Compound & Case & Functional & Remark & Result \\
\hline
Cu(111) (clean surface) & HfCl4 adsorbed on a full inhibitor layer of diethyl disulfide (bound by Et2S2 → 2 C2H5S*; 2.7 per nm²), less one molecule per cell,, 10 Pa gas pressure, 1.48 nm² cell & transition-state theory on rev-vdW-DF2//r2SCAN+rVV10 & not checked against measurements; the inhibitors move aside, over an unknown barrier; the reference layer relaxed to a lower form; with estimated vibrations & log10 of the equilibrium fractional coverage by the intact molecule at 250 °C, ignoring reactions 0.0 \\
model native oxide of W: a-WO3, 4.1 OH nm⁻² & MoO2Cl2 adsorbed on a full inhibitor layer of 3-hexyne (bound by hexyne + H* → C6H11*; 2.7 per nm²), less one molecule per cell,, 10 Pa gas pressure, 1.46 nm² cell & transition-state theory on HSE06-D3(BJ)//r2SCAN+rVV10 & not checked against measurements; one patch of a glass that a learned potential made; with estimated vibrations & log10 of the equilibrium fractional coverage by the intact molecule at 400 °C, ignoring reactions -7.7 \\
W(110) (clean surface) & tetrakis(tert-butoxo)hafnium adsorbed on a full inhibitor layer of butanethiol (bound by BuSH → C4H9S* + ½ H2; 6.1 per nm²), cell footprint 1.48 nm² & rev-vdW-DF2//r2SCAN+rVV10 & not checked against measurements & energy change on adsorption of the intact molecule (negative if bound) -0.55 eV \\
clean (001) surface of C54-type TiSi2 & H2O adsorbed on a full inhibitor layer of pyridine (bound by pyridine → C5H4N* + H*; 3.8 per nm²), cell footprint 1.57 nm² & r2SCAN+rVV10 & the slab has a lower form & difference in cell dipole moment, after minus before adsorption (positive if its positive end points outward) 0.04 e Å; work function change upon adsorption -0.05 eV; ZPVE contribution to the adsorption energy 0.09 eV; ΔS_ads (harmonic, 250 °C, 1 bar) -149 J/(mol K) \\
bare Ir(111) & MoCl5 adsorbed on a full inhibitor layer of (dimethylamino)trimethylsilane (bound by SiMe3(NMe2) → SiC5H14N* + ½ H2; 1.9 per nm²), 1.59 nm² cell & r2SCAN+rVV10 & not checked against measurements; it binds more strongly between the inhibitors; the adsorbed precursor is ionized, so this holds only at about one per cell & energy change on adsorption of the intact molecule (negative if bound) -1.84 eV \\
fluorine-functionalized amorphous HfO2 at a coverage of 6.7 F/nm² & reaction HfCl4 → HfCl3* + Cl* at a full inhibitor layer of aniline (bound by aniline → aniline*; 3.3 per nm²), less one molecule per cell,, 10 Pa gas pressure, 1.19 nm² cell & transition-state theory on optB88-vdW//r2SCAN+rVV10 & not checked against measurements; a lower path may exist; from a constrained structure, not a true saddle; one patch of a glass that a learned potential made; the rate leaves out the wait in a deeper state, so may be far too fast; the slab has a lower form; the top may be a constrained point on the way into the layer; the top of the way in, as none of the reaction's own was located; with estimated vibrations & log10 of the rate constant from the adsorbed state in s⁻¹ at 250 °C 8.1 \\
Ru(0001) (clean surface) & reaction [C5H14NSi]* + Ru(EtCp)2 → EtCp* + [C5H14NSi]Ru(EtCp)* (Ru(EtCp)2 = bis(ethylcyclopentadienyl)ruthenium) at a full inhibitor layer of (dimethylamino)trimethylsilane (bound by SiMe3(NMe2) → SiC5H14N* + ½ H2; 1.9 per nm²), 10 Pa gas pressure, 1.57 nm² cell & transition-state theory on optB88-vdW//r2SCAN+rVV10 & not checked against measurements; from a constrained structure, not a true saddle; the final products' energy is unknown; with estimated vibrations & log10 of the net turnover frequency in s⁻¹ at 150 °C, neglecting competing reactions -47.2; log10 of the net turnover frequency in s⁻¹ at 250 °C, neglecting competing reactions -38.5; log10 of the net turnover frequency in s⁻¹ at 350 °C, neglecting competing reactions -32.5 \\
bare c-TaN(100) (distorted) & reaction C2H3O2* + H2 → AcOH + H* at a full inhibitor layer of acetic acid (bound by AcOH → C2H3O2* + ½ H2; 5.2 per nm²), cell footprint 1.54 nm² & rev-vdW-DF2//r2SCAN+rVV10 & r2SCAN+rVV10 missed its lab check on layers' densities and losses; a structure isn't fully relaxed; the ideal slab's distortion is peculiar to this cell & ΔE, separated reactants → separated products 2.64 eV; desorption energy of the gaseous by-product 1.71 eV \\
TiN(111) with a full monolayer of O at the next-layer N lattice sites and 1/3 ML H bonded to O & inhibitor layer of 3-hexyne (bound by hexyne + H* → C6H11*), supercell area 1.62 nm², surface density 0.6 molecules per nm² & r2SCAN+rVV10 & - & fractional coverage based on van der Waals radii 0.21; D_max of the openings in the layer 8.8 angstrom; average height of each molecule's highest atom above the surface 5.2 angstrom \\
disordered RuO2 layer on Ru(0001), with 3.8 OH per nm² (a model of ruthenium's native oxide), carrying the product of O-H* + RuO4 → O-RuO3(OH)* & reaction RuO3(OH)* + H2 → RuHO2(OH)2*, cell footprint 1.57 nm² & r2SCAN+rVV10 & one patch of a glass that a learned potential made; the reference surface relaxed to a lower form; the surface rearranged as it relaxed & Bader partial charge on the reacting Ru atom in the transition-state structure 1.98 e; Bader partial charge on the reacting O atom in the transition-state structure -0.91 e \\
a-Al2O3 slab with 7.2 surface OH per nm² & reaction O-H* + AlMe2(OiPr) → O-AlMe2* + iPrOH (AlMe2(OiPr) = isopropoxodimethylaluminium) at a full inhibitor layer of (dimethylamino)trimethylsilane (bound by SiMe3(NMe2) + H* → SiC3H9* + C2H7N; 2.7 per nm²), cell footprint 1.11 nm² & rev-vdW-DF2//r2SCAN+rVV10 & not checked against measurements; one patch of a glass that a learned potential made; the slab has a lower form; the top may be a constrained point on the way into the layer & apparent activation energy relative to the separated reactants 0.00 eV; activation energy from the adsorbed state 1.03 eV \\
amorphous MoO3 with 4.1 OH per nm² (a model of molybdenum's native oxide) & MoO2Cl2 adsorbed on a full inhibitor layer of acetic acid (bound by AcOH + OH* → C2H3O2* + H2O; 4.1 per nm²), 1.46 nm² cell & transition-state theory on optB88-vdW//r2SCAN+rVV10 & not checked against measurements; a structure isn't fully relaxed; one patch of a glass that a learned potential made; the reference layer relaxed to a lower form; with estimated vibrations & Arrhenius E_des for intact molecular desorption at 400 °C 0.77 eV; 250 °C rate constant for desorption as the intact molecule, as log10(k/s⁻¹) 10.7; 400 °C rate constant for desorption as the intact molecule, as log10(k/s⁻¹) 12.3 \\